| Formula | System | Method | Remark | log10 of the relative uptake rate on W(110) versus Si₃N₄ at 150 °C |
|---|---|---|---|---|
| bare W(110) versus amorphous Si3N4 with 4.3 NH2 and 4.3 NH per nm² | initial uptake of HfCl4 after the inhibitor trimethoxy(propyl)silane (100 Pa; a layer with a one-molecule gap in each cell wherever it stays), precursor at 10 Pa | transition-state theory on optB88-vdW//r²SCAN+rVV10 (no better than guessing on published processes) | r2SCAN+rVV10 missed its lab check on sticking probabilities; first steps on ideal surfaces, not a film's selectivity; one patch of a glass that a learned potential made; the slab has a lower form; this approach missed its lab check on selectivity | 0.0 |